Simulation summary

r2SCAN run on amorphous InGaZnO4, Ga atom (bonded to 5 O at 1.93 to 1.97 Å), defect-free, quenched sample 4 (remark: such values missed their lab check; a learned potential made the glass) finished: quadrupole interaction constant C_Q of the ⁷¹Ga nucleus = 16.6 MHz, EFG tensor asymmetry = 0.25